[PBEsol on rescaled r²SCAN geometries] Cu (Fm-3m, no. 225), (100) cleavage with Be replacing Cu atoms at the fracture plane, 3.92 Be atoms/nm² (1 per 4 primitive surface cells), charge-neutral supercell, cleaved between atomic layers 1.79 Å apart (remark: the same calculation in r2SCAN missed its lab check): relaxed ΔW_sep per Be atom (bulk-to-surface E_seg, negative if embrittling) = 0.07 eV, relative shift of the relaxed separation work from the pure-crystal value = 1.2 %